First-principles data

[HSE06 at r2SCAN's lattice] c-boron nitride, C_B-Vac_B, charge state +1, Cs symmetry: average distance between the defect C atom and 3 neighboring N atoms = 1.490 Å